We ran rev-vdW-DF2 on a sheet of tetragonal BiOI (P4/nmm) (2 layers) and found that its harmonic average of the effective mass of holes over crystal directions is 0.507 mₑ.
We ran vdW-DF-cx on GaSc2AlB2N6 (Cm) and found that its harmonic average of the effective mass of holes over crystal directions is 0.984 mₑ.
We ran DFT-PBEsol on HfPt₂S₆ (P3̄1m, No. 162) and found that its harmonic average of the effective mass of holes over crystal directions is 0.685 mₑ.
We ran r²SCAN+rVV10 on a sheet of Sn2GeZnO4 (Pm) (1 layer) and found that its harmonic average of the effective mass of holes over crystal directions is 4.704 mₑ.